compound	symmetry	case	method	remark	surface formation energy [J m-2]
GaY₂SbO₇(100) slab	No. 74	-	r2SCAN	-	1.8
Bi5Se8	F-43m	(311) surface	r2SCAN+rVV10	-	0.3
Hf₄Ca₂₃GeO₃₂(001) slab	No. 8	-	r2SCAN	-	0.8
SnAu₂Lu₂(211) slab	No. 127	-	r2SCAN	-	1.1
Ga₃Co₂(011̄2) slab	No. 164	-	r2SCAN	-	1.6
β-LiAsSe₂(010) slab	-	-	r2SCAN	-	0.2
Fe₄NiCdO₈(011̄2) slab	No. 160	-	r2SCAN+U	-	1.1
Ni₃Fe₃B₂(011) slab	No. 4	-	r2SCAN	-	2.5
Nb₇LiO₁₂(011) slab	No. 14	-	r2SCAN	-	0.9
PbMoTi₂(110) slab	No. 225	-	r2SCAN	-	1.4
hexagonal InHoO₃(101̄0) slab	-	-	r2SCAN	-	1.2
Fe₂SiO₄(101̄1) slab	No. 160	-	r2SCAN	may be polar	1.5
Ru₃Ta(110) slab	No. 221	-	r2SCAN	-	2.8
SnCd₈Be₇Ge₁₆P₃₂(110) slab	No. 82	-	r2SCAN	-	0.7
Cu₅Sm₄P₇(114) slab	No. 121	-	r2SCAN	-	0.9
tetragonal double perovskite WZnSr₂O₆(101) slab	-	-	r2SCAN	may be polar	1.7
Mo2Co3Si	P63/mmc	(21-30) surface	r2SCAN	-	2.8
RuAgTe₄(111) slab	No. 10	-	r2SCAN	-	0.3
Ni₅MnP(100) slab	No. 123	-	r2SCAN	-	2.2
RuTa₁₁Si₂₄(010) slab	No. 5	-	PBEsol	-	2.4
ZnNd₂Sb₄(111) slab	No. 115	-	r2SCAN+rVV10	-	0.8
AsN₉(001) slab	No. 14	-	r2SCAN+rVV10	-	0.2
Ru₂Ba₃O₉(011̄5) slab	No. 166	-	r2SCAN	-	0.5
B2 CuSc(110) slab	No. 221	-	r2SCAN+rVV10	-	1.6
Ni7PdSi8	P-1	(010) surface, no spin	r2SCAN	-	1.8
NaGeN(112̄0) slab	No. 186	-	r2SCAN+rVV10	-	0.9
ordered Mg₀.₇₅Cd₀.₂₅Te(110) slab	No. 215	-	r2SCAN+rVV10	-	0.5
C₆H₅N₃(102) slab	No. 11	-	r2SCAN	-	0.0
Mg₃SeS₂(011̄3) slab	No. 164	-	r2SCAN+rVV10	-	0.7
Heusler AlHfCu₂(331) slab	-	-	r2SCAN	-	2.0
W₃Ti(012) slab	No. 71	-	r2SCAN	-	3.5
L21 GaTiFe₂(210) slab	-	-	r2SCAN	perhaps lowered by a distortion	1.9